hydroxylated α-cristobalite SiO2(101) with 4.9 single silanols per nm², reaction O-Fe(iPr-amd)* + H2S → O-Fe(SH)* + HiPr-amd (co-reactant's ligand exchange; following O-H* + Fe(iPr-amd)2 → O-Fe(iPr-amd)* + HiPr-amd; the grafted Fe is bonded to one O and one OH of the surface; iPr-amd = N,N'-diisopropylacetamidinato), surface supercell of 1.63 nm²; transition-state theory on HSE06-D3(BJ)//r2SCAN+rVV10 (remark: r2SCAN+rVV10 missed its lab check on barriers; the products lie above the transition state); log10 k (s⁻¹) for barrier crossing from the adsorbed state, 100 °C 9.8; log10 k (s⁻¹) for barrier crossing from the adsorbed state, 200 °C 10.4; log10 k (s⁻¹) for barrier crossing from the adsorbed state, 300 °C 10.7; log10 k (s⁻¹) for barrier crossing from the adsorbed state, 400 °C 10.9